Simulation summary

| compound | space group | theory | remark | result |
|---|---|---|---|---|
| Sc2InGa3Al6P12 | P1 | DFT-LDA | - | excess enthalpy over a mechanical mixture of Pm InGaAl2P4 and Pm ScGaAl2P4 0.198 meV/atom; harmonic mean of the directional hole effective masses 0.400 mₑ |
| ScIn2Ga3Al6P12 | P1 | r²SCAN | doubtful: it includes the strain energy of another functional's geometry | excess enthalpy over a mechanical mixture of Pm InGaAl2P4 and Pm ScGaAl2P4 -0.118 meV/atom |